Relaxed structures from a DFT study of interstitial H in amorphous In-Sn-Zn oxide (In:Sn:Zn = 1:1:1)

They can include metastable forms and reference structures, such as a clean host or a free molecule. Learned potentials proposed many of the starting structures, and made any amorphous part.

A periodic cell (HIn20O90Sn20Zn20, charge +1), relaxed in r2SCAN:
151
Lattice="12.3666 0 0 0 12.3666 0 0 0 12.3666" pbc="T T T"
O 1.111 7.064 0.001
O 5.637 9.975 0.064
O 2.712 2.105 0.203
O 3.256 5.237 0.167
O 2.014 10.973 0.154
Zn 0.97 9.244 0.349
O 0.645 4.104 0.407
O 4.182 7.865 0.494
O 9.687 0.131 0.612
In 4.398 3.343 0.657
O 8.946 9.107 0.686
O 5.888 4.763 0.799
O 11.596 10.033 0.827
Zn 9.238 5.289 0.851
O 10.872 6.619 1.136
Sn 7.943 1.038 1.207
Zn 7.301 9.943 1.186
O 0.555 0.716 1.253
Sn 2.734 6.759 1.387
O 4.153 11.748 1.392
O 6.014 1.966 1.537
O 10.398 3.923 1.534
Sn 1.508 2.486 1.803
O 2.172 8.66 1.915
In 4.432 9.487 1.891
Sn 12.035 5.156 2.044
Sn 2.183 11.837 2.013
Zn 6.153 6.596 2.09
In 11.339 11.867 2.139
O 7.844 5.447 2.22
In 10.395 8.69 2.2
O 7.247 11.77 2.159
Zn 6.878 3.695 2.301
O 3.189 3.503 2.388
Zn 5.345 0.398 2.462
O 6.335 8.721 2.496
O 1.516 5.794 2.691
O 4.171 6.438 2.835
O 8.376 2.009 2.914
O 0.168 3.349 3.026
O 0.75 10.948 3.074
O 2.442 1.097 3.157
O 10.206 10.545 3.244
In 10.357 2.818 3.277
O 3.292 10.406 3.467
Zn 9.064 5.99 3.621
O 8.911 7.896 3.571
O 12.052 8.275 3.554
O 10.949 0.869 3.722
O 5.53 3.918 3.757
Sn 3.372 4.834 3.83
O 11.007 5.469 3.819
Sn 1.513 9.179 3.769
In 7.944 0.053 4.243
O 5.753 0.332 4.381
Sn 7.236 8.703 4.406
O 6.353 6.858 4.487
Zn 5.35 2.208 4.839
Zn 11.215 9.981 4.801
O 2.438 7.775 4.945
Zn 4.552 11.083 4.926
O 8.425 4.822 5.01
Zn 11.167 7.124 4.951
O 8.051 10.472 4.959
Zn 2.317 1.152 5.085
O 2.045 3.987 5.062
Zn 0.152 4.368 5.054
O 5.386 9.37 5.062
Sn 6.418 5.023 5.286
O 10.964 3.044 5.384
In 4.442 7.564 5.378
O 4.336 5.442 5.559
O 0.718 9.694 5.633
Sn 10.974 0.905 5.741
O 8.901 1.121 5.751
O 10.386 8.561 5.943
O 3.806 2.091 5.996
O 6.441 3.195 6.128
O 0.674 0.79 6.152
O 12.318 6.05 6.168
O 3.254 11.854 6.161
O 10.726 11.306 6.279
In 9.566 4.078 6.524
O 7.597 8.451 6.583
In 1.25 7.797 6.717
Sn 9.066 9.901 6.679
In 1.501 11.084 6.944
In 2.787 3.723 7.027
O 6.85 5.601 7.315
In 4.306 0.696 7.627
O 0.649 3.637 7.597
O 2.201 5.901 7.609
O 4.773 7.627 7.576
Zn 8.55 1.109 7.722
O 8.136 11.406 7.707
O 10.786 1.206 7.822
O 2.409 9.299 7.858
O 8.468 3.161 8.008
Sn 6.423 3.688 8.047
O 4.498 4.335 8.182
O 10.426 5.105 8.154
Sn 0.073 5.464 8.208
Sn 6.84 7.478 8.165
In 0.502 1.669 8.28
O 5.299 11.327 8.253
O 2.719 1.894 8.398
Zn 4.348 9.658 8.354
O 10.046 9.714 8.443
O 5.916 1.783 8.526
O 0.023 7.488 8.466
In 10.868 11.556 8.556
Sn 3.862 6.127 8.736
O 0.618 11.841 8.663
Zn 10.506 7.903 8.798
O 8.559 7.226 9.145
O 6.303 9.087 9.411
Sn 7.078 11.134 9.414
O 8.198 0.703 9.672
Zn 2.022 8.701 9.718
In 9.279 4.302 9.761
O 5.514 6.562 9.911
O 7.04 3.86 10.009
O 2.512 4.095 10.019
O 2.713 6.923 10.145
O 12.279 5.345 10.35
O 2.944 0.126 10.406
O 0.757 1.781 10.448
O 3.802 9.535 10.37
Sn 6.562 1.743 10.492
Sn 2.839 2.16 10.479
H 12.15 9.251 10.503
O 10.408 2.835 10.592
O 11.067 11.958 10.643
O 0.663 9.65 10.688
O 8.309 10.232 10.74
O 10.653 8.309 10.821
In 0.896 11.944 10.901
O 6.013 12.195 10.868
Zn 9.693 1.127 11.028
O 4.8 2.547 11.053
In 8.575 8.046 11.117
Sn 5.232 8.361 11.194
Zn 12.041 3.23 11.346
Sn 1.76 5.424 11.251
In 6.642 5.396 11.393
O 8.803 5.607 11.379
In 4.182 11.371 11.596
Zn 11.576 6.897 11.674
In 10.059 10.535 11.848
O 7.944 2.098 11.93
O 6.805 7.418 12.051

A periodic cell (HIn20O90Sn20Zn20, charge +1), relaxed in HSE06:
151
Lattice="12.3666 0 0 0 12.3666 0 0 0 12.3666" pbc="T T T"
O 5.601 9.96 0.068
O 2.694 2.121 0.21
O 3.213 5.234 0.175
O 1.995 10.989 0.161
O 0.613 4.09 0.419
Zn 0.963 9.258 0.367
O 4.21 7.818 0.52
O 9.701 0.127 0.615
In 4.363 3.374 0.62
O 5.844 4.798 0.734
O 8.939 9.129 0.679
Zn 9.233 5.274 0.841
O 11.579 10.035 0.835
O 10.858 6.596 1.125
Sn 7.967 1.034 1.224
Zn 7.281 9.948 1.185
O 0.561 0.74 1.287
Sn 2.708 6.743 1.396
O 4.142 11.772 1.378
O 6.066 2.02 1.574
O 10.366 3.913 1.596
Sn 1.51 2.507 1.815
O 2.185 8.651 1.915
In 4.411 9.479 1.881
Sn 12.009 5.152 2.044
Zn 6.128 6.649 2.025
Sn 2.187 11.867 2.001
O 7.221 11.771 2.115
O 7.809 5.455 2.196
In 10.373 8.718 2.209
In 11.362 11.871 2.153
Zn 6.773 3.777 2.259
Zn 5.365 0.415 2.433
O 3.192 3.521 2.38
O 6.312 8.728 2.499
O 1.465 5.806 2.666
O 4.145 6.415 2.837
O 8.481 1.835 2.967
O 0.176 3.365 3.037
O 0.779 10.946 3.049
O 2.448 1.109 3.158
O 10.211 10.571 3.242
In 10.401 2.763 3.291
O 3.303 10.405 3.449
O 8.886 7.9 3.544
O 12.05 8.315 3.545
Zn 9.042 5.982 3.604
O 11.08 0.864 3.761
O 5.511 3.941 3.795
Sn 3.436 4.809 3.849
O 10.996 5.498 3.815
Sn 1.52 9.19 3.76
In 7.951 0.044 4.243
O 5.769 0.342 4.365
Sn 7.232 8.704 4.404
O 6.351 6.874 4.509
Zn 11.22 9.987 4.802
Zn 5.367 2.204 4.875
Zn 11.185 7.138 4.94
O 2.452 7.812 4.948
O 8.054 10.467 4.946
Zn 4.558 11.089 4.912
Zn 0.173 4.388 5.022
O 8.411 4.868 5.047
Zn 2.321 1.143 5.091
O 2.082 4.015 5.07
O 5.396 9.375 5.063
Sn 6.417 5.054 5.32
O 10.958 3.045 5.391
In 4.446 7.582 5.375
O 4.355 5.475 5.573
O 0.734 9.698 5.627
Sn 10.989 0.899 5.761
O 8.925 1.095 5.758
O 10.363 8.573 5.914
O 3.806 2.091 6.015
O 6.438 3.228 6.145
O 0.683 0.788 6.176
O 12.336 6.054 6.163
O 3.26 11.851 6.167
O 10.725 11.307 6.285
In 9.563 4.077 6.518
O 7.596 8.464 6.588
In 1.267 7.79 6.711
Sn 9.064 9.905 6.671
In 1.518 11.069 6.94
In 2.787 3.72 7.044
O 6.823 5.615 7.348
In 4.302 0.695 7.635
O 0.675 3.635 7.621
O 2.211 5.905 7.61
O 4.783 7.641 7.576
Zn 8.554 1.1 7.715
O 8.116 11.384 7.701
O 10.81 1.187 7.833
O 2.405 9.289 7.862
O 8.46 3.177 8.003
Sn 6.413 3.694 8.063
O 4.488 4.347 8.195
O 10.439 5.076 8.15
Sn 0.075 5.461 8.194
Sn 6.844 7.5 8.167
In 0.521 1.656 8.274
O 5.289 11.333 8.259
O 2.726 1.878 8.416
O 0.027 7.475 8.442
Zn 4.345 9.661 8.375
O 10.05 9.719 8.421
O 5.898 1.796 8.53
In 10.895 11.537 8.549
Sn 3.876 6.149 8.71
O 0.631 11.817 8.651
Zn 10.519 7.918 8.806
O 8.546 7.25 9.151
O 6.302 9.093 9.421
Sn 7.072 11.131 9.403
O 8.175 0.699 9.651
Zn 2.011 8.677 9.719
In 9.289 4.27 9.752
O 5.505 6.576 9.914
O 7.022 3.836 10.013
O 2.494 4.052 10.062
O 2.721 6.896 10.128
O 12.296 5.345 10.328
O 2.936 0.111 10.426
O 0.756 1.741 10.435
O 3.798 9.512 10.386
Sn 6.549 1.722 10.486
Sn 2.827 2.134 10.493
H 12.143 9.243 10.535
O 10.402 2.829 10.616
O 11.07 11.935 10.63
O 0.66 9.636 10.695
O 8.32 10.256 10.727
O 10.65 8.3 10.819
O 6.003 12.176 10.845
In 0.897 11.915 10.877
Zn 9.681 1.115 11.012
O 4.788 2.491 11.074
In 8.572 8.1 11.094
Sn 1.755 5.425 11.237
Sn 5.221 8.346 11.203
Zn 12.063 3.2 11.332
In 6.665 5.412 11.357
O 8.8 5.561 11.358
In 4.184 11.364 11.594
Zn 11.575 6.889 11.677
O 7.928 2.034 11.924
In 10.049 10.565 11.87
O 6.823 7.43 12.021
O 1.119 7.065 12.347

A periodic cell (In20O90Sn20Zn20), relaxed in r2SCAN:
150
Lattice="12.3666 0 0 0 12.3666 0 0 0 12.3666" pbc="T T T"
O 1.088 7.041 0.002
O 5.643 9.985 0.055
O 2.697 2.107 0.206
O 3.245 5.27 0.163
O 2.066 11.045 0.192
Zn 0.984 9.315 0.267
O 0.626 4.092 0.406
O 4.161 7.897 0.536
O 8.957 9.099 0.629
O 9.73 0.374 0.679
In 4.376 3.344 0.664
O 5.854 4.775 0.809
Zn 9.211 5.315 0.837
O 11.584 10.039 0.845
O 10.847 6.629 1.125
Zn 7.355 10.024 1.122
Sn 7.955 1.152 1.225
O 0.535 0.749 1.301
Sn 2.695 6.785 1.396
O 4.176 11.755 1.435
O 5.98 2.004 1.548
O 10.377 3.947 1.512
Sn 1.48 2.506 1.803
Zn 6.143 6.677 1.93
O 2.114 8.687 1.891
In 4.439 9.534 1.909
Sn 12.006 5.176 2.034
Sn 2.165 11.865 2.046
In 11.262 11.902 2.068
O 7.812 5.507 2.199
In 10.355 8.726 2.176
O 7.29 11.84 2.151
Zn 6.858 3.746 2.329
O 3.149 3.54 2.376
Zn 5.368 0.423 2.468
O 6.356 8.782 2.469
O 1.474 5.816 2.692
O 4.142 6.467 2.837
O 8.302 2.165 2.934
O 0.137 3.37 3.034
O 0.698 10.985 3.079
O 2.449 1.132 3.17
O 10.155 10.582 3.224
In 10.326 2.851 3.262
O 11.998 8.295 3.546
O 3.245 10.424 3.473
Zn 9.028 6.017 3.607
O 8.898 7.925 3.577
O 10.83 0.877 3.71
Sn 1.456 9.202 3.741
O 5.482 3.948 3.77
Sn 3.372 4.851 3.83
O 10.966 5.482 3.806
In 7.968 0.054 4.228
O 5.76 0.346 4.388
Sn 7.214 8.73 4.389
O 6.322 6.905 4.514
Zn 5.344 2.216 4.848
Zn 11.164 10.011 4.775
Zn 11.124 7.14 4.938
O 2.401 7.81 4.935
Zn 4.531 11.121 4.918
Zn 0.136 4.383 5.043
O 8.391 4.873 5.018
O 5.357 9.405 5.02
O 8.031 10.486 4.975
Zn 2.3 1.199 5.091
O 2.035 3.996 5.057
Sn 6.384 5.067 5.29
O 10.931 3.069 5.377
In 4.407 7.604 5.361
O 4.305 5.482 5.566
O 0.668 9.705 5.615
Sn 10.94 0.934 5.727
O 8.861 1.136 5.762
O 10.359 8.583 5.939
O 3.801 2.103 6.009
O 0.642 0.822 6.117
O 6.42 3.231 6.12
O 12.277 6.061 6.159
O 3.236 11.868 6.167
O 10.694 11.33 6.27
In 9.531 4.098 6.521
O 7.558 8.483 6.591
In 1.21 7.816 6.704
Sn 9.043 9.907 6.695
In 1.468 11.094 6.903
In 2.769 3.739 7.029
O 6.803 5.626 7.318
O 0.625 3.652 7.584
O 2.164 5.914 7.589
O 4.732 7.671 7.578
In 4.274 0.686 7.657
Zn 8.522 1.121 7.736
O 8.129 11.41 7.733
O 10.761 1.239 7.804
O 2.335 9.316 7.876
O 8.432 3.175 8
Sn 6.379 3.706 8.039
O 4.461 4.378 8.186
O 10.395 5.108 8.164
Sn 0.041 5.473 8.207
Sn 6.791 7.507 8.162
In 0.477 1.691 8.273
O 5.283 11.316 8.274
O 2.692 1.916 8.391
Zn 4.251 9.694 8.415
O 10.057 9.724 8.449
O 5.883 1.796 8.519
O 12.364 7.494 8.46
In 10.853 11.586 8.533
O 0.599 11.881 8.603
Sn 3.807 6.178 8.728
Zn 10.484 7.908 8.815
O 8.497 7.232 9.14
O 6.287 9.083 9.466
Sn 7.082 11.126 9.453
O 8.172 0.717 9.685
Zn 1.784 8.741 9.742
In 9.248 4.278 9.771
O 5.447 6.578 9.93
O 6.998 3.866 9.985
O 2.483 4.092 10.021
O 2.629 6.963 10.12
O 12.262 5.339 10.341
O 2.974 0.134 10.36
O 0.744 1.755 10.445
O 3.747 9.544 10.395
Sn 6.535 1.745 10.488
Sn 2.813 2.159 10.483
O 10.386 2.812 10.589
O 11.027 11.973 10.616
O 0.564 9.772 10.742
O 8.354 10.223 10.738
O 10.52 8.168 10.811
In 0.926 11.87 10.818
O 5.997 12.199 10.883
O 4.776 2.566 11.048
Zn 9.693 1.086 11.092
In 8.452 8.006 11.132
Sn 1.745 5.431 11.245
Sn 5.169 8.371 11.207
Zn 12.019 3.201 11.353
In 6.568 5.363 11.375
O 8.721 5.587 11.371
In 10.352 10.205 11.536
In 4.16 11.383 11.623
Zn 11.592 6.904 11.673
O 7.88 2.172 11.922
O 6.709 7.373 12.112

A periodic cell (HIn20O90Sn20Zn20, net moment 1 μB), relaxed in r2SCAN:
151
Lattice="12.3666 0 0 0 12.3666 0 0 0 12.3666" pbc="T T T"
O 1.141 7.158 0.041
O 2.347 2.565 0.1
O 3.098 5.231 0.104
Zn 0.928 9.39 0.149
O 0.253 4.492 0.206
O 5.54 10.005 0.18
O 11.862 10.958 0.199
In 4.278 3.458 0.477
O 4.303 7.658 0.538
O 2.517 10.43 0.51
O 5.842 4.824 0.619
O 9.049 9.3 0.67
O 9.748 0.275 0.945
H 11.784 8.84 0.861
Zn 9.138 5.223 1.059
O 4.027 0.057 1.199
Zn 7.257 9.935 1.24
O 0.796 0.629 1.268
Sn 7.969 1.145 1.267
Sn 2.705 6.649 1.422
O 6.122 2.091 1.518
O 10.697 6.577 1.454
O 10.28 3.83 1.657
Zn 6.041 6.659 1.744
In 4.324 9.351 1.85
Sn 1.629 2.343 1.964
Sn 11.972 5.049 2.088
Sn 2.323 11.763 2.071
O 7.205 11.794 2.102
In 11.466 11.936 2.132
Zn 6.666 3.835 2.223
O 2.364 8.444 2.167
O 7.68 5.498 2.327
In 10.297 8.597 2.323
Zn 5.355 0.495 2.424
O 3.323 3.363 2.367
O 6.307 8.711 2.534
O 1.484 5.638 2.685
O 4.198 6.257 2.785
O 0.152 3.232 2.938
O 0.794 10.821 2.987
O 8.383 1.851 3.085
O 10.335 10.502 3.141
O 2.417 1.006 3.321
In 10.287 2.739 3.381
O 3.431 10.517 3.379
O 8.835 7.827 3.64
O 12.074 8.213 3.574
Zn 9.021 5.921 3.709
O 11.069 0.826 3.765
O 5.495 3.848 3.806
Sn 3.437 4.715 3.82
Sn 1.515 9.121 3.801
O 10.98 5.34 3.904
In 7.901 12.296 4.196
O 5.734 0.276 4.351
Sn 7.14 8.657 4.452
O 6.32 6.833 4.679
Zn 11.262 9.99 4.768
Zn 5.358 2.122 4.875
Zn 11.317 7.009 4.95
O 2.067 3.813 4.967
O 8.404 4.715 5.042
O 2.533 7.811 4.981
O 8.1 10.353 4.976
Zn 4.539 11.065 4.957
Zn 0.176 4.22 5.096
Zn 2.277 1.113 5.197
O 5.35 9.338 5.183
Sn 6.406 4.942 5.321
O 10.922 2.97 5.428
In 4.468 7.471 5.541
O 4.295 5.34 5.582
O 0.733 9.693 5.633
O 8.851 0.967 5.715
O 10.365 8.483 5.736
Sn 10.924 0.827 5.756
O 3.803 2.028 6.037
O 0.19 6.042 6.031
O 0.619 0.727 6.191
O 6.398 3.119 6.158
O 3.188 11.799 6.19
O 10.709 11.212 6.269
In 9.518 3.996 6.623
In 1.434 7.832 6.735
O 7.62 8.356 6.714
Sn 9.134 9.702 6.726
In 2.839 3.714 6.957
In 1.399 11.093 7.023
O 6.808 5.529 7.32
O 0.675 3.595 7.412
In 4.25 0.633 7.629
Zn 8.362 1.133 7.584
O 2.273 5.826 7.586
O 4.718 7.557 7.695
O 10.676 1.245 7.767
O 8.332 11.239 7.786
O 10.494 5.276 7.919
O 2.442 9.391 7.879
O 8.377 3.064 8.004
Sn 0.16 5.474 8.018
Sn 6.424 3.627 8.095
O 5.357 11.246 8.108
In 0.393 1.678 8.226
O 4.494 4.268 8.173
Sn 6.74 7.36 8.227
Zn 4.378 9.595 8.317
O 0.239 7.487 8.356
O 5.769 1.731 8.517
O 2.629 1.78 8.454
O 10.252 9.551 8.455
In 10.561 11.598 8.535
O 0.368 11.85 8.664
Sn 3.739 5.907 8.972
Sn 7.029 11.096 9.358
O 7.984 0.685 9.482
O 8.154 6.784 9.486
Zn 11.567 8.621 9.465
O 6.378 9.041 9.47
Zn 2.079 8.805 9.776
In 9.924 5.37 9.94
O 2.563 4.193 10.024
O 12.269 5.221 10.028
O 5.369 6.55 10.036
O 6.704 3.717 10.091
O 2.565 6.955 10.165
O 0.537 1.881 10.367
O 10.213 3.334 10.428
O 3.867 9.55 10.352
Zn 9.465 1.636 10.459
Sn 6.389 1.68 10.482
Sn 2.611 2.135 10.493
O 0.559 9.655 10.546
O 10.661 12.348 10.488
O 2.541 0.082 10.716
O 10.561 7.51 10.723
O 8.389 10.276 10.667
O 5.888 12.087 10.765
In 0.494 11.923 10.867
In 8.597 8.165 11.108
O 4.571 2.224 11.15
In 6.793 5.442 11.237
Sn 1.543 5.475 11.227
Sn 5.23 8.364 11.236
Zn 11.874 3.3 11.251
O 8.8 5.629 11.666
In 4.081 11.411 11.652
O 7.926 1.842 11.806
In 9.827 11.053 11.959
O 6.852 7.509 12.097
Zn 11.58 7.373 12.295

A periodic cell (HIn20O90Sn20Zn20, net moment 1 μB), relaxed in HSE06:
151
Lattice="12.3666 0 0 0 12.3666 0 0 0 12.3666" pbc="T T T"
O 1.151 7.136 0.027
O 2.328 2.574 0.116
O 3.083 5.243 0.103
Zn 0.876 9.468 0.135
O 0.223 4.499 0.166
O 5.53 9.991 0.199
O 11.86 11.05 0.153
In 4.249 3.505 0.451
O 5.844 4.817 0.6
O 4.316 7.644 0.557
O 2.52 10.409 0.56
O 9.04 9.309 0.659
O 9.737 0.274 0.928
H 11.795 8.832 0.907
Zn 9.139 5.224 1.045
O 4.028 0.035 1.216
O 0.833 0.627 1.331
Sn 7.979 1.151 1.271
Zn 7.257 9.958 1.253
Sn 2.673 6.647 1.42
O 6.165 2.101 1.546
O 10.682 6.569 1.46
O 10.278 3.813 1.652
Zn 6.021 6.647 1.706
In 4.324 9.337 1.861
Sn 1.668 2.33 1.992
Sn 11.959 5.028 2.041
Sn 2.336 11.756 2.098
O 7.211 11.814 2.109
In 11.478 11.939 2.101
Zn 6.655 3.866 2.226
O 2.414 8.415 2.232
O 7.693 5.529 2.327
In 10.33 8.604 2.277
Zn 5.363 0.521 2.416
O 3.345 3.372 2.362
O 1.431 5.649 2.648
O 6.338 8.722 2.556
O 4.179 6.231 2.766
O 0.173 3.226 2.913
O 0.811 10.823 3.024
O 8.435 1.823 3.083
O 10.348 10.499 3.084
O 2.473 1.005 3.34
In 10.331 2.71 3.356
O 3.442 10.508 3.393
O 12.094 8.263 3.588
Zn 9.033 5.914 3.711
O 11.105 0.81 3.759
O 5.51 3.865 3.833
Sn 3.496 4.703 3.825
O 8.942 7.878 3.793
Sn 1.546 9.133 3.825
O 10.994 5.31 3.871
In 7.883 12.321 4.187
O 5.734 0.294 4.358
Sn 7.128 8.667 4.464
O 6.333 6.849 4.702
Zn 11.288 10.011 4.706
Zn 5.347 2.131 4.912
Zn 11.427 6.969 4.852
O 2.102 3.854 4.957
Zn 0.192 4.222 5.043
O 2.554 7.848 5.028
O 8.073 10.371 4.964
Zn 4.548 11.074 4.965
O 8.399 4.759 5.088
Zn 2.279 1.076 5.214
O 5.354 9.34 5.196
O 10.915 2.956 5.413
Sn 6.413 4.963 5.353
O 4.319 5.366 5.58
In 4.482 7.482 5.569
O 10.227 8.422 5.592
Sn 10.918 0.814 5.737
O 8.855 0.941 5.711
O 0.717 9.671 5.658
O 0.201 6.022 6.031
O 3.782 2.027 6.067
O 0.606 0.696 6.186
O 6.379 3.146 6.177
O 10.666 11.184 6.203
O 3.191 11.791 6.22
In 9.525 3.983 6.619
O 7.614 8.389 6.732
Sn 9.089 9.761 6.695
In 1.46 7.816 6.767
In 2.838 3.727 6.952
In 1.41 11.067 7.031
O 6.786 5.542 7.35
O 0.7 3.58 7.418
Zn 8.364 1.132 7.584
O 2.277 5.822 7.597
In 4.237 0.637 7.658
O 10.689 1.208 7.736
O 4.73 7.559 7.71
O 8.33 11.247 7.811
O 10.5 5.245 7.921
O 2.444 9.383 7.901
O 8.361 3.062 7.978
Sn 0.158 5.455 8.004
Sn 6.414 3.63 8.108
O 5.355 11.26 8.133
In 0.403 1.66 8.207
O 4.483 4.277 8.172
Sn 6.74 7.379 8.238
O 0.214 7.463 8.325
O 10.298 9.533 8.32
Zn 4.381 9.6 8.361
O 2.621 1.745 8.49
O 5.731 1.753 8.537
In 10.568 11.574 8.51
O 0.364 11.837 8.643
Sn 3.739 5.901 8.983
Zn 11.542 8.596 9.444
Sn 7.02 11.107 9.379
O 7.932 0.689 9.477
O 8.149 6.81 9.486
O 6.358 9.052 9.482
Zn 2.072 8.802 9.806
In 9.936 5.372 9.941
O 2.564 4.178 10.05
O 12.279 5.215 10.003
O 6.686 3.711 10.093
O 5.355 6.553 10.053
O 2.552 6.938 10.148
O 0.531 1.863 10.346
Zn 9.433 1.64 10.449
O 10.198 3.336 10.408
O 3.861 9.539 10.388
O 10.623 12.34 10.434
Sn 6.359 1.675 10.49
Sn 2.595 2.123 10.515
O 0.528 9.655 10.526
O 8.412 10.269 10.64
O 10.548 7.503 10.726
O 2.518 0.078 10.764
In 0.467 11.942 10.833
O 5.86 12.083 10.775
In 8.596 8.166 11.114
O 4.553 2.226 11.173
Zn 11.865 3.292 11.215
In 6.792 5.44 11.223
Sn 1.533 5.475 11.223
Sn 5.227 8.359 11.254
O 8.788 5.607 11.643
In 4.062 11.4 11.68
O 7.897 1.809 11.803
In 9.834 11.065 11.942
O 6.853 7.508 12.084
Zn 11.593 7.397 12.303

A periodic cell (HIn20O90Sn20Zn20, charge -1), relaxed in r2SCAN:
151
Lattice="12.3666 0 0 0 12.3666 0 0 0 12.3666" pbc="T T T"
O 1.144 7.056 0.048
O 2.395 2.511 0.109
O 3.128 5.192 0.102
O 0.312 4.378 0.242
Zn 0.868 9.483 0.163
O 5.537 10.003 0.171
O 11.847 11.041 0.163
In 4.306 3.429 0.489
O 4.302 7.652 0.52
O 2.516 10.432 0.521
O 5.856 4.812 0.613
O 9.062 9.314 0.662
O 9.736 0.29 0.949
H 11.849 8.816 0.94
Zn 9.145 5.226 1.07
O 4.039 0.053 1.193
Zn 7.26 9.923 1.227
O 0.798 0.647 1.288
Sn 7.96 1.149 1.268
Sn 2.713 6.632 1.398
O 10.71 6.552 1.439
O 6.111 2.087 1.522
O 10.286 3.812 1.648
Zn 6.055 6.641 1.756
In 4.317 9.344 1.843
Sn 1.625 2.364 1.958
Sn 11.978 5.044 2.078
Sn 2.331 11.778 2.072
O 7.203 11.79 2.1
In 11.465 11.941 2.122
Zn 6.678 3.828 2.229
O 2.383 8.421 2.175
O 7.686 5.479 2.337
In 10.312 8.598 2.314
Zn 5.358 0.477 2.431
O 3.324 3.369 2.375
O 6.297 8.711 2.522
O 1.502 5.625 2.686
O 4.209 6.255 2.773
O 0.156 3.237 2.961
O 0.799 10.812 2.957
O 8.375 1.853 3.088
O 10.343 10.509 3.142
O 2.432 1.02 3.319
In 10.285 2.744 3.383
O 3.439 10.525 3.372
O 8.821 7.833 3.582
O 12.07 8.198 3.588
Zn 9.028 5.935 3.712
O 11.07 0.831 3.763
O 5.494 3.85 3.804
Sn 3.424 4.729 3.818
Sn 1.502 9.11 3.785
O 10.993 5.33 3.902
In 7.913 12.276 4.192
O 5.741 0.276 4.356
Sn 7.163 8.654 4.431
O 6.323 6.838 4.673
Zn 11.242 9.972 4.781
Zn 5.356 2.127 4.868
O 2.061 3.833 4.98
Zn 11.261 7.015 4.962
O 2.527 7.814 4.986
O 8.114 10.344 4.984
Zn 4.542 11.059 4.953
Zn 0.167 4.253 5.078
O 8.413 4.735 5.06
Zn 2.276 1.117 5.191
O 5.366 9.339 5.171
Sn 6.409 4.949 5.312
O 10.92 2.975 5.431
In 4.468 7.484 5.531
O 4.298 5.353 5.575
O 0.745 9.714 5.615
O 8.853 0.964 5.705
Sn 10.928 0.832 5.753
O 10.429 8.496 5.821
O 3.801 2.034 6.033
O 0.165 6.053 6.052
O 0.624 0.738 6.19
O 6.395 3.127 6.151
O 3.186 11.798 6.182
O 10.728 11.225 6.29
In 9.53 4.005 6.636
In 1.388 7.847 6.719
O 7.62 8.342 6.717
Sn 9.157 9.664 6.751
In 2.829 3.712 6.965
In 1.393 11.1 7.021
O 6.8 5.532 7.321
O 0.672 3.598 7.429
In 4.244 0.63 7.618
Zn 8.349 1.131 7.563
O 2.27 5.826 7.581
O 4.714 7.559 7.69
O 10.674 1.267 7.759
O 8.318 11.225 7.765
O 10.498 5.279 7.941
O 2.423 9.39 7.881
O 8.371 3.059 7.993
Sn 0.166 5.479 8.034
Sn 6.421 3.632 8.088
O 5.345 11.24 8.093
In 0.388 1.684 8.229
O 4.489 4.273 8.172
Sn 6.743 7.36 8.232
Zn 4.355 9.597 8.32
O 2.625 1.77 8.449
O 0.267 7.49 8.395
O 5.76 1.735 8.498
O 10.213 9.574 8.532
In 10.546 11.614 8.523
O 0.359 11.858 8.66
Sn 3.748 5.931 8.947
Sn 7.023 11.091 9.341
O 7.969 0.685 9.459
O 8.17 6.8 9.486
Zn 11.558 8.629 9.473
O 6.37 9.043 9.46
Zn 2.06 8.774 9.784
O 2.551 4.159 10.011
O 12.272 5.209 10.047
In 9.946 5.391 9.968
O 5.387 6.55 10.019
O 6.707 3.714 10.081
O 2.58 6.93 10.176
O 3.858 9.536 10.347
Zn 9.445 1.652 10.438
O 0.537 1.87 10.374
O 10.209 3.341 10.428
O 10.627 0.012 10.461
Sn 6.384 1.673 10.462
Sn 2.619 2.123 10.493
O 0.559 9.659 10.553
O 2.54 0.071 10.7
O 10.571 7.504 10.744
O 8.346 10.295 10.696
O 5.867 12.083 10.737
In 0.476 11.952 10.855
O 4.58 2.223 11.134
In 8.61 8.18 11.107
Sn 1.558 5.425 11.238
In 6.796 5.437 11.237
Sn 5.234 8.363 11.23
Zn 11.853 3.273 11.274
In 4.072 11.402 11.648
O 8.795 5.619 11.672
O 7.91 1.825 11.797
In 9.821 11.081 11.944
O 6.86 7.515 12.088
Zn 11.614 7.438 12.318
